Calculated properties

* RbNaCuAs (P21/m), neutral As vacancy, 32-atom cell, from the pure elements: GGA-PBEsol E_f 3.12 eV
* CaAuAl (P-62m): PET-OMAD-S (machine-learned potential) single-crystal elastic constant C44 39.62 GPa, Poisson's ratio from the Hill-averaged bulk and shear moduli 0.307, polycrystalline longitudinal elastic wave velocity v_l 3.972 km s⁻¹, polycrystalline transverse sound velocity 2.094 km s⁻¹, Debye temperature Θ_D from the average sound velocity 253.6 K
* Ti2ZnSb3 (P-4m2), cadmium substitutional on zinc (Cd_Zn), 1 in every 4 substituted: r²SCAN length of lattice vector a 3.858 Å, length of lattice vector c 8.277 Å, average bond length at the dopant site (8 nearest neighbors) 2.886 Å, lattice volume change on a per-atom basis 1.700 %
* PdAu3 (P6_3/mmc): HSE06 calculated E_g 0.00 eV
* UPb2TeO8 (P2_1/c), neutral oxygen vacancy (V_O) (site 2 of 4), 24-atom host supercell, chemical potentials taken from the elemental phases: GGA-PBEsol E_f 2.88 eV
* Ba2Ti3Se8 (C2/m): MACE-MPA-0 (machine-learned potential) arithmetic mean of the Voigt and Reuss shear moduli 10.96 GPa, VRH Young's modulus 29.78 GPa, Poisson's ratio from the Hill-averaged bulk and shear moduli 0.358, polycrystalline longitudinal elastic wave velocity v_l 3.264 km s⁻¹, polycrystalline transverse sound velocity 1.534 km s⁻¹, Debye temperature Θ_D from the average sound velocity 167.7 K
* RuPtNi2Si8 (P-1), Co substituting for Ni, 1 in 6: GGA-PBEsol substitution energy -0.51 eV
* GaAl2P2Sb (I-4m2), (100) facet, slab thickness = 8.0 Å: WC electron affinity χ 4.23 eV
* Pd3In (Pm-3m): PET-OMAD-S (machine-learned potential) bulk modulus B_0 157 GPa
* ScMnF5 (C2/c): DD-RSH-CAM calculated widest gap in the density of states around E_F 9.757 eV, calculated energy gap between occupied and unoccupied states 9.757 eV, maximum local spin moment 4.475 μB
* CdP2 (Pna21), Tl substituting for Cd, 1 in 8: BEEF-vdW calculated widest gap in the density of states around E_F 0.872 eV, calculated energy gap between occupied and unoccupied states 0.000 eV; vs experiment: undoped CdP2 (phase not stated): band gap = 2.02 eV
* TiTaCo2Al4 (Pmm2), niobium substitutional on tantalum (Nb_Ta), 1 in every 4 substituted: r²SCAN density of electronic states g(E) within roughly 0.4 eV on either side of the Fermi level 0.464 states/eV per atom